First-principles data

Task: estimate the r²SCAN+rVV10//rev-vdW-DF2 result for the reaction CH3OH* → CH3* + OH* on Ru(0001) precovered with 1.3 dmpd per nm² (1.59 nm² cell, dmpd: 2,4-dimethylpentadienyl) (remark: the same calculation in rev-vdW-DF2 missed its lab check on clean surfaces' barriers; a structure isn't fully relaxed; the clean surface's cell may differ in width).
Answer: ΔΔE_TS (covered − clean, each vs. gas phase) -0.17 eV

Q: What does one-shot HSE06 on r²SCAN+rVV10 orbitals and geometries give for a substrate-free (0001) slab of 6 cation planes cut from hexagonal La₂O₃ (space group P-3m1) (indexed on a 3.9 × 3.9 × 6.1 Å cell, 2×2 cell, bare, doped with 1 Al for La per 53 Å² cell, dopants in the middle layers) (remark: not checked against measurements; the k-mesh can miss a band edge)?
A: The ionization energy (IE) on the side with the higher vacuum energy is 6.37 eV, the ionisation potential referenced to the lower of the two faces' vacuum levels is 5.81 eV, the EA (higher-vacuum-level surface) is 1.47 eV, the electron affinity of the surface with the lower vacuum level is 0.91 eV and the theoretical energy gap (counting any surface states) is 4.90 eV.

Q: What does DFT (r2SCAN) give for diffusion of interstitial C in HfN (#225) (at rest C takes a site of N and pushes that atom out) (remark: not checked against measurements; reaching this path from the most stable site may cost more)?
A: The activation barrier for 3D migration neglecting zero-point vibrational energy is 2.48 eV and the E_m (3D diffusion, with ZPE) is 2.46 eV.

Q: What does DFT (r2SCAN) give for vacancy-assisted Mg migration in Zr (#194) (on Zr's site, paired with a vacancy of Zr)?
A: The transition-state magnesium magnetic moment is 0 μB, the defect relaxation volume in the saddle-point configuration is -10.0 Å3 and the minimum Mg-Zr distance at the transition state is 2.88 Å.

Task: estimate the LDA on r²SCAN+rVV10 geometries result for a freestanding ZrO₂ membrane with (001) faces and 6 cation layers, derived from the polar oIII polymorph (Pca2_1) (polar axis c, 1×2 cell, with 2 × (OH⁻ added on the positive face and H⁺ added on the negative face), doped with 1 Mg for Zr and 1 O vacancy per 53 Å² cell, dopants in the outermost cation layer at the polarization's negative face) (remark: not checked against measurements; sensitive to the arrangement of H).
Answer: doping-induced change in the vacuum level difference (positive polar surface minus negative polar surface) -1.02 eV

Q: What does r²SCAN + T-matrix and Boltzmann transport give for N-site P in β-Si₃N₄ (#176) (6h N site, charge -2, P relaxed off the site, no free-carrier scattering, 1e20 defects/cm³, averaged over directions) (remark: this method missed its lab check on dopants that give free carriers; this method makes the pure crystal's conductivity far too high)?
A: The lattice thermal conductivity at 300 K with defect scattering from the mass difference only is 166 W m-1 K-1.

Q: What does r²SCAN+rVV10//rev-vdW-DF2 give for the surface reaction H₂_ads + F_ads → HF_ads + H_ads on Pt(111) (remark: not checked against measurements)?
A: The Δ_rE for separately adsorbed species is -1.43 eV.

Task: estimate the G0W0@ωB97X-D3(BJ)//ωB97X-D3(BJ) result for gaseous ZnEtCl (name: chloro(ethyl)zinc) (remark: not checked against measurements).
Answer: electron binding energy of occupied level 2, numbered downward from the highest with degenerate levels taken together 11.3 eV, electron binding energy of occupied level 3, numbered downward from the highest with degenerate levels taken together 12.8 eV, electron binding energy of occupied level 4, numbered downward from the highest with degenerate levels taken together 12.9 eV, electron binding energy of occupied level 5, numbered downward from the highest with degenerate levels taken together 13.2 eV, electron binding energy of occupied level 6, numbered downward from the highest with degenerate levels taken together 14.8 eV and electron binding energy of occupied level 7, numbered downward from the highest with degenerate levels taken together 15.4 eV

Task: estimate the r²SCAN+rVV10 result for the reaction TiCl4 → TiCl3* + Cl* (dissociative adsorption) on InP(110) surface without adsorbates (1.47 nm² cell).
Answer: zero-point correction to E_a from the adsorbed state 0.00 eV, ΔZPE of the transition state relative to the separated reactants 0.01 eV, ΔE_ZPE of adsorption, prior to reaction 0.01 eV and change in zero-point energy from the separated reactants to the product 0.01 eV

Task: estimate the r²SCAN on HSE06 geometries result for Hf-site Ca paired with Hf-site Nb in monoclinic HfO₂ (#14) (charge 0, spin 1/2, about C1 symmetry, nucleus: O with 2 Hf at 2.09 to 2.21 Å and 1 Ca at 2.27 Å, with the most spin) (remark: this charge is never the stable one; in a test radical the isotropic part was over 25% off the all-electron value).
Answer: Fermi contact hyperfine coupling a_iso of ¹⁷O -85.0 MHz and anisotropic ¹⁷O hyperfine coupling constant b (A∥ = a + 2b) -110 MHz

Task: estimate the harmonic transition-state theory on rev-vdW-DF2 result for the reaction Ru(EtCp)2* → Ru(EtCp)* + (EtCp)* on Al-terminated RuAl(100) precovered with 6.2 CH3 per nm² (1.61 nm² cell) (remark: this method missed its lab check on clean surfaces' barriers; only an estimate, as no saddle converged; may be too fast, as any rise to the separated fragments isn't counted).
Answer: log₁₀ of the forward rate constant k_f (s⁻¹) at 200 °C -16.2, log₁₀ of the forward rate constant k_f (s⁻¹) at 300 °C -11.2, log₁₀ of the forward rate constant k_f (s⁻¹) at 400 °C -7.7 and log10(reaction probability per collision from the gas) at 300 °C, site blocking by the layer ignored -23.2

Task: estimate the PBE0-D3(BJ)//ωB97X-D3(BJ) result for gas-phase ligand exchange between MoF₆ and Ga(CH₃)₃ to form Mo(CH₃)F₅ and Ga(CH₃)₂F (remark: not checked against measurements).
Answer: heat of reaction ΔH at 298 K -4.6 kJ mol⁻¹

Q: What does PBEsol ΔSCF on r²SCAN+rVV10 geometries give for a surface Zn atom (bonded to 4 O; 1.2 Å below the adsorbate-free surface's top heavy atom; one of 5 alike) beside reacted SiHMe3 (split into C3H9Si (on O) and H (on Zn)) on hydroxylated wurtzite ZnO(0001), with 5.6 bridging OH per nm² (coverage 0.92 per nm²) (remark: its lab check passed, but had no case like this; the slab has an unscreened polarization field; the slab's own field lowers the top's lines by roughly 0.2 eV against the substrate's; its calibration, in a metal, may not carry over; other products may be lower)?
A: The Zn 2p3/2 core ionization energy (relative to the vacuum level of the surface with no adsorbate, calibrated using one experimental peak) is 1024.57 eV.

Q: What does optB88-vdW//rev-vdW-DF2 give for SiHCH₃(ads) → SiCH₃(ads) + H(ads) on tetragonal MoSi₂(110) (Mo/Si termination) (remark: the same calculation in rev-vdW-DF2 missed its lab check; no saddle was found on the path; the top lies below the separated reactants or products)?
A: The E_a along the proposed path (from the adsorbed reactant) is 0.05 eV.

Task: estimate the HSE06-D3(BJ)//r²SCAN+rVV10 result for the etch step *Al + *OH + HCl(g) → *Al-Cl + H2O(g) (HCl turning OH into H2O; once the site has reacted with 1 HCl) on amorphous Al₂O₃ (bare surface) (at a site with one Al that starts bonded to O at 1.78, O at 1.79, O at 1.86, O at 1.89 and O at 1.90 Å, 1.11 nm² cell) (remark: one patch of a glass that a learned potential made).
Answer: E_LUMO − E_vac of the slab (after the step, any gaseous product desorbed) -3.09 eV

Q: What does PBEsol on HSE06 geometries give for the Cr interstitial in Ge (at the measured lattice, charge +1, spin 5/2, about Td symmetry, nucleus: Ge with 4 Ge at 2.43 to 2.44 Å, 5.01 Å from the atom with the most spin, mean of 4 alike)?
A: The net spin within the atom's Voronoi cell is 0.011 electrons.

Task: estimate the CCSD(T)//ωB97X-D3(BJ) result for the gas-phase dissociative electron attachment e⁻ + As(OEt)3 → As(OEt)2 + OEt⁻ (remark: not checked against measurements).
Answer: thermochemical onset at 0 K 1.78 eV

Q: What does DFT (r2SCAN) give for an O atom (bonded to 2 In and 2 Zn; 3.52 Å from the defect) at an O vacancy holding two H (charge 0; as two H on metals; the missing O was bonded to 3 In and 1 Zn; nearest metals Zn at 1.9 Å, In at 2.1 Å, In at 2.2 Å, In at 2.8 Å and In at 3.0 Å) in amorphous In-Zn oxide (In:Zn = 1:1) (remark: such values missed their lab check; a learned potential made the glass)?
A: The NQCC C_Q for ¹⁷O is 2.65 MHz and the electric field gradient asymmetry parameter is 0.76.

Task: estimate the ωB97M-V/SMD//B3LYP-D4 result for the first transition state for wet H₂F₃⁻ cleavage of the Si-O bond in Si(CH₃)₂(OH)-OSiH₃, a low-k organosilicate cluster model, in water (3 further explicit waters, etchant at 1 mol/L, associative path; at this point: Si-F forms).
Answer: Si-O Wiberg bond order (bond to the leaving group) 0.59, central Si atomic charge (IAO) 1.68 e, partial charge on the leaving oxygen from intrinsic atomic orbital analysis -1.01 e and Si-F WBO (bond being formed) 0.19

Task: estimate the LAK with a full core hole on r²SCAN geometries result for an O atom (of a hydroxyl; neighbours Ga at 1.88 Å (which has 4 O), Ga at 1.91 Å (5 O); H at 0.984 Å; 0.98 Å from the defect) at interstitial H (charge +1; as a hydroxyl; nearest metals Ga at 2.6 Å, Ga at 2.6 Å, Ga at 2.7 Å, Ga at 3.1 Å and In at 3.3 Å) in amorphous In-Ga oxide (In:Ga = 1:2) (remark: such values missed their lab check; a learned potential made the glass; includes a lasting rearrangement of the glass).
Answer: oxygen K-edge absorption threshold shift ΔE relative to the same atom in the absence of the defect 1.82 eV and defect-induced shift of the same atom's O K-edge absorption centroid 1.17 eV

Task: estimate the DFT (r2SCAN) result for La-site Ge paired with La-site Ge in A-La₂O₃ (in its lowest form at each charge) (remark: not checked against measurements).
Answer: relaxation volume for q = -2, E_F at the VBM 9.7 Å3, relaxation volume (charge state -2, electron reservoir at the CBM) 9.1 Å3, slope of defect formation energy vs. (001) biaxial tensile strain, charge state -2, Fermi level at VBM -88 meV/%, lowest slope of formation energy vs. tensile strain among defect orientations, uniaxial stress along [100], charge -2, Fermi level at the valence band maximum -71 meV/% and formation energy change per unit tensile strain under [100] uniaxial stress, highest value over orientations, q = -2, E_F at the valence band maximum 34 meV/%

Task: estimate the r²SCAN-D4//ωB97X-D3(BJ) result for the gas-phase silylation Co(tmeda)Cl2 + SiHCl3 → Co(SiCl3)(tmeda)Cl + HCl (tmeda: tetramethylethylenediamine) (remark: not checked against measurements).
Answer: heat of reaction ΔH at 298 K 91.9 kJ mol⁻¹

Q: What does r²SCAN-D4//ωB97X-D3(BJ) give for gas-phase ligand exchange between InF₃ and BBr₃ to form InBrF₂ and BBr₂F (remark: not checked against measurements)?
A: The heat of reaction ΔH at 298 K is -150.3 kJ mol⁻¹.

Task: estimate the r²SCAN+rVV10 on rev-vdW-DF2 geometries result for an ordered monolayer of the phosphonic acid C4H11O3P (R-PO(OH)2 → RPO3H* + H*, R = butyl, H* on a surface anion) on clean rutile GeO₂(110) (3.74 molecules per nm², 2 per cell) (remark: not checked against measurements; sensitive to the slab's thickness; a proton has passed between the heads, so the equation gives their average form).
Answer: ΔE_rxn per molecule (vs uncoated surface + gas, negative if favourable) -3.20 eV

Task: estimate the optB88-vdW//rev-vdW-DF2 result for the reaction Al(dmap)I* → AlI* + dmap* on Al/Cu-terminated θ-CuAl2(101) (dmap: 1-dimethylamino-2-propoxide) (remark: this method puts whole depositions too far uphill).
Answer: Δ_rE for separately adsorbed species 0.59 eV

Task: estimate the DFT (r2SCAN) result for a Zn atom (bonded to 4 O and 1 H; to 4 O without the defect; 1.92 Å from the defect) at interstitial H (charge -1; as H on metal; nearest metals Zn at 1.5 Å, Zn at 1.8 Å, Zn at 1.9 Å, Zn at 2.9 Å and Zn at 3.4 Å) in amorphous 2:1:3 indium-gallium-zinc oxide (remark: such values missed their lab check; a learned potential made the glass; usually not the lowest form at this charge; includes a lasting rearrangement of the glass).
Answer: nuclear quadrupole coupling constant C_Q of ⁶⁷Zn 17.0 MHz and electric field gradient asymmetry parameter 0.76

Task: estimate the PBEsol on r²SCAN geometries result for Ir migration by the vacancy mechanism in V2N (P-31m) (on V's site, paired with a vacancy of V) (remark: the same calculation in r2SCAN missed its lab check).
Answer: Q at fixed vacancy concentration 2.28 eV

Task: estimate the HSE06 on r²SCAN geometries result for an excess Sc atom dissolved in porous OSG (SiCOH) at two methyl groups per three Si (Fermi level at mid-gap) (remark: not checked against measurements; the glass is a bond-switching model; a higher charge may be more stable).
Answer: most stable charge state 1 e

Q: What does DFT (r2SCAN) give for NiAl (#221) (in uniaxial strain normal to (110), lateral lattice held) (remark: past the first instability in r2SCAN)?
A: The frequency of the softest non-translational phonon mode in a small supercell under 12% tensile strain (negative values denote imaginary modes) is -0.74 THz and the frequency of the softest non-translational phonon mode in a small supercell under 18% tensile strain (negative values denote imaginary modes) is -2.58 THz.

Task: estimate the r²SCAN+rVV10 + harmonic transition-state theory on rescaled r²SCAN geometries and vibrations result for diffusion of interstitial P in OsAl (#221) (remark: not checked against measurements; most of the impurity would be trapped at vacancies, so a measured diffusivity would be lower).
Answer: log₁₀[D(100 °C)/(m² s⁻¹)] -13.3, log₁₀[D(400 °C)/(m² s⁻¹)] -10.1, log₁₀[D(800 °C)/(m² s⁻¹)] -8.6, activation energy for diffusion from the Arrhenius slope at 400 °C 0.54 eV and common logarithm of the diffusion frequency factor D₀ in m²/s at 400 °C -6.1

Task: estimate the r²SCAN+rVV10//rev-vdW-DF2 result for dissociation of adsorbed Mo(cyclo[CCHCHCHCH])(CO)₂(NO) into Mo(CO)₂(NO)* and cyclo[CCHCHCHCH]* on Mo(321) (remark: the same calculation in rev-vdW-DF2 missed its lab check; an adsorbate's ring lies on the surface, and has nearly left its metal).
Answer: activation energy (E_a) relative to the adsorbed reactant state 1.37 eV

Q: What does DFT (r2SCAN) give for an O atom (of a hydroxyl; neighbours In at 2.25 Å (which has 6 O), In at 2.25 Å (6 O), In at 2.63 Å (6 O); H at 0.972 Å; 0.97 Å from the defect) at interstitial H (charge +1; as a hydroxyl; nearest metals Ga at 2.5 Å, In at 2.5 Å, In at 2.6 Å, In at 2.6 Å and In at 3.1 Å) in amorphous indium-gallium oxide (3:1 In:Ga) (remark: not checked against measurements; a learned potential made the glass; without the cell's charged background, about 0.2 eV higher per unit of positive charge; with the core hole its sign may differ)?
A: The initial-state chemical shift of the O 1s binding energy from its mean in the defect-free film is 0.87 eV and the ΔE_B(O 1s, initial state) with respect to the same site in the defect-free cell is 1.28 eV.